Calculated properties

Cu3Ni (Pm-3m)
functional: PBEsol
remark: doubtful
average Fermi velocity: 4.912 10⁵ m/s

SnTiS4 (P-3m1), biaxially strained by +2.4% in the (0001) plane
functional: MACE-MPA-0+D3(BJ) (machine-learned potential)
volume per atom: 21 Å3/atom